Simulation summary

DFT (r2SCAN) gives LiPd2In4 (space group P4/mmm) a lowest principal value of ρ_e-ph at 300 K from r2SCAN with any correction for spin-orbit interaction of 7.36 μΩ-cm.